Simulation summary

We ran r²SCAN+rVV10 shifted to the HSE06 gap on H1 I1 K2 S1 (P21/m, No. 11) and found that its E_onset (direct absorption, α = 1/μm) is 4.78 eV, its calculated absorption onset energy minus bandgap is 0.08 eV, its E_onset (direct absorption, α = 10/μm) is 5.58 eV, its direct optical absorption coefficient α at λ = 589 nm is 0.00 per μm and its theoretical maximum power conversion efficiency of a 0.5 μm thick solar cell from direct absorption is 0.0 %.
When CH3NdO7S (P41, No. 76) is calculated with r²SCAN+rVV10 shifted to the HSE06 gap (remark: 4f levels left out), the E_onset (direct absorption, α = 1/μm) is 6.67 eV, the calculated absorption onset energy minus bandgap is 0.23 eV, the E_onset (direct absorption, α = 10/μm) is 7.47 eV, the direct optical absorption coefficient α at λ = 589 nm is 0.00 per μm and the theoretical maximum power conversion efficiency of a 0.5 μm thick solar cell from direct absorption is 0.0 %.
When O4 Sc1 Ta1 (P21/c, No. 14) is calculated with r²SCAN shifted to the HSE06 gap, the E_onset (direct absorption, α = 1/μm) is 4.76 eV, the calculated absorption onset energy minus bandgap is 0.55 eV, the E_onset (direct absorption, α = 10/μm) is 5.39 eV, the direct optical absorption coefficient α at λ = 589 nm is 0.00 per μm and the theoretical maximum power conversion efficiency of a 0.5 μm thick solar cell from direct absorption is 0.0 %.
We ran r²SCAN shifted to the HSE06 gap on O10 Pb1 Si1 Te1 Zn4 (Pnma, No. 62) and found that its E_onset (direct absorption, α = 1/μm) is 4.41 eV, its calculated absorption onset energy minus bandgap is 0.31 eV, its E_onset (direct absorption, α = 10/μm) is 4.74 eV, its direct optical absorption coefficient α at λ = 589 nm is 0.00 per μm and its theoretical maximum power conversion efficiency of a 0.5 μm thick solar cell from direct absorption is 0.0 %.
We ran r²SCAN+rVV10 shifted to the HSE06 gap on Ra4TeSe3 (Pmmm) and found that its E_onset (direct absorption, α = 1/μm) is 2.91 eV, its calculated absorption onset energy minus bandgap is 0.12 eV, its E_onset (direct absorption, α = 10/μm) is 3.31 eV, its direct optical absorption coefficient α at λ = 589 nm is 0.00 per μm and its theoretical maximum power conversion efficiency of a 0.5 μm thick solar cell from direct absorption is 5.8 %.
We ran r²SCAN shifted to the HSE06 gap with spin–orbit coupling on Ca2SI2 (R-3m) and found that its E_onset (direct absorption, α = 1/μm) is 4.15 eV, its calculated absorption onset energy minus bandgap is 0.76 eV, its E_onset (direct absorption, α = 10/μm) is 4.51 eV, its direct optical absorption coefficient α at λ = 589 nm is 0.00 per μm and its theoretical maximum power conversion efficiency of a 0.5 μm thick solar cell from direct absorption is 0.0 %.
When andalusite-type Al2GeO5 is calculated with r²SCAN shifted to the HSE06 gap, the E_onset (direct absorption, α = 1/μm) is 6.26 eV, the calculated absorption onset energy minus bandgap is 0.56 eV, the E_onset (direct absorption, α = 10/μm) is 7.21 eV, the direct optical absorption coefficient α at λ = 589 nm is 0.00 per μm and the theoretical maximum power conversion efficiency of a 0.5 μm thick solar cell from direct absorption is 0.0 %.
When C6H18CaN2O7 (C2/c, No. 15) is calculated with r²SCAN+rVV10 shifted to the HSE06 gap, the E_onset (direct absorption, α = 1/μm) is 7.11 eV, the calculated absorption onset energy minus bandgap is 0.61 eV, the E_onset (direct absorption, α = 10/μm) is 7.69 eV, the direct optical absorption coefficient α at λ = 589 nm is 0.00 per μm and the theoretical maximum power conversion efficiency of a 0.5 μm thick solar cell from direct absorption is 0.0 %.